{"formula": "Rh₇Ti₄Ge₆", "sg": "Im3̄m, #229", "xc": "r²SCAN", "volume per atom [A^3/atom]": 14.9}
{"formula": "AlAgSeS", "sg": "Cc, #9", "xc": "AMSET without the carriers' screening of phonons (r²SCAN's bands fitted to HSE06's, with spin-orbit coupling)", "AMSET-calculated electron mobility μe at 600 K [cm2/V·s]": 85, "maximum n-type power factor at 600 K (AMSET) [μW/(cm K²)]": 4.4, "Seebeck coefficient calculated with AMSET at 600 K and an electron concentration of 10¹⁹ cm⁻³ [uV/K]": -197, "peak n-type ZT at 600 K with an assumed lattice thermal conductivity": 0.22, "second-best-axis μn at 600 K computed with AMSET [cm2/V·s]": 84, "Fröhlich scattering rate for electrons in the pristine material at 600 K [per ps]": 85.4}